First-principles data

TaW$_{2}$S$_{4}$ (space group C2/m) by r2SCAN -> average nearest-neighbor distance at the 6-coordinate Ta site 2.500 Å
TaSn$_{3}$Se$_{8}$ (space group P2/m) by r²SCAN+D3(BJ) -> average nearest-neighbor distance at the 6-coordinate Ta site 2.604 Å